| Crystal | Symmetry | Case | Method | Remark | Result |
|---|---|---|---|---|---|
| InP | - | C on the P site, q = -1 | DFT-r2SCAN | such values missed their lab check, which had only other elements; one k-point can split like atoms by about 0.3 eV | initial-state contribution to the In 3d XPS binding-energy shift from the pristine crystal, averaged over 4 atoms 2.2 Å from the defect centre -0.47 eV; initial-state contribution to the P 2p XPS binding-energy shift from the pristine crystal, averaged over 12 atoms 4.1 Å from the defect centre -0.28 eV |
| InGaZnO4 | #10 | complex formed by Hf on the In site and a missing In atom, row-ordered Ga/Zn, charge state -2, at two In sites, one coordinated by 6 O (2.15–2.21 Å), the other by 6 O (2.17–2.23 Å) | DFT-r2SCAN | such values missed their lab check, which had only other elements | initial-state In 3d ΔBE referenced to the defect-free host (1 atom, distance to defect center 2.8 Å, algebraic minimum over 2 nonequivalent sites at that distance) -0.67 eV; initial-state ΔEB(In 3d) w.r.t. perfect crystal (one atom at r = 2.8 Å from defect center, higher-valued of 2 site types at this r) -0.57 eV; initial-state In 3d core-level binding energy shift relative to the pristine crystal for an atom 4.2 Å from the defect center -0.83 eV; initial-state In 3d core-level binding energy shift relative to the pristine crystal for an atom 4.3 Å from the defect center -0.96 eV; initial-state In 3d core-level binding energy shift relative to the pristine crystal for an atom 4.8 Å from the defect center -0.97 eV |